ordered Mg0.2Hg0.8S0.8Se0.2 [R3m], -1.6% biaxial strain in the (0001) plane; HISS; theoretical smallest direct gap: 1.210 eV; energy relative to the unstrained cell: 4.376 meV/atom; mean in-plane stress, positive in tension: -1.716 GPa